Computed values

r²SCAN+rVV10 run on Cs3Bi2 [C2/c] finished: ħω_p = 0.59 eV, Fermi-surface rms average of v_F = 1.06 ×10⁵ m/s, ρλ = 163 ×10⁻¹⁶ Ω m², min. plasma freq. = 0.48 eV, largest principal plasma frequency = 0.69 eV, resistivity × MFP along the best axis = 121 ×10⁻¹⁶ Ω m²
r²SCAN run on NiAsSe [P21/c] finished: ħω_p = 3.65 eV, Fermi-surface rms average of v_F = 4.05 ×10⁵ m/s, ρλ = 16.1 ×10⁻¹⁶ Ω m², min. plasma freq. = 3.14 eV, largest principal plasma frequency = 4.13 eV, resistivity × MFP along the best axis = 12.9 ×10⁻¹⁶ Ω m²
r²SCAN+rVV10 run on CuMo6Te6 [C2] finished: ħω_p = 1.41 eV, Fermi-surface rms average of v_F = 2.42 ×10⁵ m/s, ρλ = 67.8 ×10⁻¹⁶ Ω m², min. plasma freq. = 1.08 eV, largest principal plasma frequency = 1.75 eV, resistivity × MFP along the best axis = 53.2 ×10⁻¹⁶ Ω m²
r²SCAN run on Ni5Te [P-62m] finished: ħω_p = 2.85 eV, Fermi-surface rms average of v_F = 2.02 ×10⁵ m/s, ρλ = 13.5 ×10⁻¹⁶ Ω m², min. plasma freq. = 2.75 eV, largest principal plasma frequency = 3.06 eV, resistivity × MFP along the best axis = 11.8 ×10⁻¹⁶ Ω m²
r²SCAN run on SrRuZn3 [C2/m] finished: ħω_p = 1.73 eV, Fermi-surface rms average of v_F = 3.15 ×10⁵ m/s, ρλ = 55.3 ×10⁻¹⁶ Ω m², min. plasma freq. = 1.35 eV, largest principal plasma frequency = 1.97 eV, resistivity × MFP along the best axis = 44.6 ×10⁻¹⁶ Ω m²
r²SCAN run on La3In2Al2 [C2/m] finished: ħω_p = 2.66 eV, Fermi-surface rms average of v_F = 3.46 ×10⁵ m/s, ρλ = 25.4 ×10⁻¹⁶ Ω m², min. plasma freq. = 2.26 eV, largest principal plasma frequency = 3.12 eV, resistivity × MFP along the best axis = 19.1 ×10⁻¹⁶ Ω m²
r²SCAN run on YNiPdSn [F-43m] finished: ħω_p = 4.15 eV, Fermi-surface rms average of v_F = 4.62 ×10⁵ m/s, ρλ = 13.9 ×10⁻¹⁶ Ω m²
r²SCAN run on AuBe5-type UNi5 finished: ħω_p = 1.83 eV, Fermi-surface rms average of v_F = 1.53 ×10⁵ m/s, ρλ = 27.0 ×10⁻¹⁶ Ω m², transport spin polarization = -13 %
r²SCAN run on CeMnSi2 [Cmcm] finished: ħω_p = 1.67 eV, Fermi-surface rms average of v_F = 1.67 ×10⁵ m/s, ρλ = 32.7 ×10⁻¹⁶ Ω m², min. plasma freq. = 1.38 eV, largest principal plasma frequency = 1.87 eV, resistivity × MFP along the best axis = 27.2 ×10⁻¹⁶ Ω m²
r²SCAN run on Ba2AgAu3In4 [P-4m2] finished: ħω_p = 4.25 eV, Fermi-surface rms average of v_F = 5.60 ×10⁵ m/s, ρλ = 16.3 ×10⁻¹⁶ Ω m², min. plasma freq. = 3.56 eV, largest principal plasma frequency = 4.56 eV, resistivity × MFP along the best axis = 13.3 ×10⁻¹⁶ Ω m²
r²SCAN+rVV10 run on CaSnP [P4/nmm] finished: ħω_p = 4.48 eV, Fermi-surface rms average of v_F = 9.23 ×10⁵ m/s, ρλ = 24.9 ×10⁻¹⁶ Ω m², min. plasma freq. = 1.88 eV, largest principal plasma frequency = 5.32 eV, resistivity × MFP along the best axis = 18.5 ×10⁻¹⁶ Ω m²
r²SCAN run on La2InSn2 [P4/mbm] finished: ħω_p = 3.01 eV, Fermi-surface rms average of v_F = 4.39 ×10⁵ m/s, ρλ = 24.7 ×10⁻¹⁶ Ω m², min. plasma freq. = 2.75 eV, largest principal plasma frequency = 3.46 eV, resistivity × MFP along the best axis = 18.2 ×10⁻¹⁶ Ω m²